Simulation summary

Within r2SCAN meta-GGA, C1 Sc2 in Fd3̄m is found to have a mean Bader charge (Sc) of 1.46 e and a mean Bader charge (C) of -2.31 e.